Within HSE06 hybrid DFT, the complex formed by an O vacancy defect and Al at the Hf position (Vac_O–Al_Hf) in ferroelectric orthorhombic HfO2 (charge +2, spin 1/2, on the O site with 4 Hf at a mean 2.18 Å, about C1 symmetry, nucleus: Hf with 7 O at 2.05 to 2.28 Å, 3.7 Å from the atom with the most spin) (remark: the electron may be partly the host's own; the isotropic part lacks core polarization) is found to have a principal ¹⁷⁷Hf hyperfine value (smallest in size) of -5.89 MHz, a principal ¹⁷⁷Hf hyperfine value (middle in size) of -6.54 MHz and a principal ¹⁷⁷Hf hyperfine value (largest in size) of -6.66 MHz.